{"formula": "indium gallium zinc oxide (InGaZnO4)", "sg": "P2/m", "case": "substitutional Al impurity at the Ga site adjacent to the Ga vacancy, ordered rows of Ga and Zn, defect charge -3, C1 point symmetry", "xc": "PBEsol at r²SCAN's lattice", "⟨d(Al–O)⟩ over 2 O neighbors of the defect Al [Å]": 1.789}